Simulation summary

| formula | space group | case | functional | average Poisson strain [%] |
|---|---|---|---|---|
| Mn₂FeCoC₄ | #82 | -3.6% uniaxial strain along [001] | PBEsol | 1.453 |
| Co7Ni2Cu | P3m1 | -2.4% uniaxial strain along [0001] | r²SCAN | 0.559 |